First-principles data

amorphous InGaZnO4 (cooled at 3 K/ps), O atom (neighbours Ga at 1.95 Å (which has 4 O), In at 2.16 Å (5 O), In at 2.25 Å (5 O), In at 2.34 Å (6 O)), defect-free, quenched sample 7, 1 eV broadening, energy scale calibrated to ZnO's measured peak | r2SCAN with half a core hole (remark: not checked against measurements; a learned potential made the glass) | O K-edge absorption cross section at the 1st of 2 peaks 1.35 Mb | σ_peak (O K-edge, 2nd of 2 peaks) 0.86 Mb